Calculated properties

BiScAl2O6 [R3] was studied in r²SCAN, where its a-axis lattice constant equals 5.225 Å and its lattice constant c equals 13.21 Å.
SnAs [I4/mmm] was studied in GGA-PBE, where its calculated electronic band gap equals 0.00 eV.